## Al2GaAs3 [#156], (11-20) surface, 6.0 Å film
r²SCAN+D4 results
electron affinity: 4.99 eV